Computed values

Compound; Method; Remark; Base-10 logarithm of the per-site forward rate constant in s⁻¹ at 200 °C and unit coverages; Base-10 logarithm of the per-site forward rate constant in s⁻¹ at 300 °C and unit coverages; Base-10 logarithm of the per-site forward rate constant in s⁻¹ at 400 °C and unit coverages; log10 of the backward rate constant in site⁻¹ s⁻¹ at 300 °C and unit coverages
surface reaction AlH3I* + ZrI3* → ZrHI3* + AlH2I* on Al-terminated D0_23-ZrAl3(110); harmonic transition-state theory on r²SCAN+rVV10//rev-vdW-DF2; the same calculation in rev-vdW-DF2 missed its lab check on barriers; 11.2; 11.5; 11.8; 5.7